Calculated properties

We ran HSE06 on CaCo2GeP in I4mm and found that its calculated band gap is 0.00 eV.
When PbBi2S4 in R-3m (at the lattice parameters of CaBi2S4) is calculated with HSE06, the calculated band gap is 1.22 eV.